DFT results

A Pd_Cu center (site 2 of 2) in La2Cu3Ga (#69) (16.7% Pd-doped) was studied in vdW-DF2, where its electronic DOS in a window of about ±0.4 eV centered on the Fermi energy equals 0.804 states/eV per atom.